Simulation summary

Within ωB97X-D3(BJ), gaseous Si(OMe)3(dmp) (name: (3-dimethylaminopropyl)trimethoxysilane) is found to have a Hirshfeld partial charge on silicon of 0.50 e, a lowest net charge (Hirshfeld) on an individual methoxido ligand of -0.18 e, a maximum Hirshfeld charge among the OMe ligands of -0.15 e and a Hirshfeld charge on the 3-dimethylaminopropyl ligand of -0.02 e.